Simulation summary

## Al1 Ga5 In2 N8 in P3m1, #156, under biaxial strain of -1.6% in the (0001) plane
DFT-PBE results
strain normal to the (0001) plane: 0.813 %

## Mg2 N2 Sr1 in P-3m1, #164, under biaxial strain of -2.4% in the (0001) plane
DFT-PBE results
strain normal to the (0001) plane: 1.354 %

## Al1 As6 In5 in P3m1, #156, under biaxial strain of -0.75% in the (0001) plane
DFT (LDA) results
strain normal to the (0001) plane: 0.463 %

## MgZnO2 in R3m, +1.6% biaxial strain in the (0001) plane
DFT-PBEsol results
strain normal to the (0001) plane: -1.188 %

## Ge1 Mg1 N2 in R3m, #160, under biaxial strain of -1.6% in the (0001) plane
DFT-PBEsol results
strain normal to the (0001) plane: 0.634 %

## hcp Ru in P63/mmc, #194, under biaxial strain of +2.25% in the (0001) plane
DFT-r2SCAN results
strain normal to the (0001) plane: -1.277 %

## ZnCdGaAl3O8 in R3m, +0.75% biaxial strain in the (0001) plane
DFT-PBEsol results
strain normal to the (0001) plane: -0.514 %

## Mo1 Se4 W1 in P-6m2, #187, under biaxial strain of +1% in the (0001) plane
PBE+D3(BJ) results
strain normal to the (0001) plane: -0.389 %

## Pt1 S2 Se2 V1 in P-3m1, #164, under biaxial strain of +1.6% in the (0001) plane
PBE+D3(BJ) results
strain normal to the (0001) plane: -2.038 %

## N2 Ti1 Zr1 in P-6m2, #187, under biaxial strain of +0.75% in the (0001) plane
DFT-PBEsol results
strain normal to the (0001) plane: -0.313 %

## Ge7 Sn1 in R3, #146, under biaxial strain of +3.6% in the (0001) plane
DFT-PBE results
strain normal to the (0001) plane: -3.289 %

## δ-GaSe in P63mc, +4.5% biaxial strain in the (0001) plane
PBE+D3(BJ) results
strain normal to the (0001) plane: -3.140 %

## La1 Rb1 S2 in R-3m, #166, under biaxial strain of -2% in the (0001) plane
DFT-PBE results
strain normal to the (0001) plane: 1.448 %

## Ag1 Al1 in P-6m2, #187, under biaxial strain of -2% in the (0001) plane
DFT-PBEsol results
strain normal to the (0001) plane: 2.067 %

## Ag1 Br2 K1 in P-3m1, #164, under biaxial strain of +0.75% in the (0001) plane
DFT-PBEsol results
strain normal to the (0001) plane: -0.624 %

## hexagonal Ge2Bi2Te5, under biaxial strain of -1.5% in the (0001) plane
r2SCAN+rVV10 results
strain normal to the (0001) plane: 1.480 %